Simulation summary

Formula & Symmetry & Case & Method & ε$_{⊥}$ (normal to the (001) plane) [%] \\
\hline
Ge1 Si6 Sn1 & P$\bar{4}$2m & -2.4% biaxial strain in the (001) plane & r2SCAN & 1.786 \\